With DFT-PBEsol, we obtain for AlBCu4Ga2S8 (space group C2) (under biaxial strain of -1.5% in the (001) plane) a calculated smallest valence-to-conduction band gap at the same k-point of 1.512 eV.
With mBJ, we obtain for Pb5SrTe6 (space group C2/m) a calculated smallest valence-to-conduction band gap at the same k-point of 1.509 eV.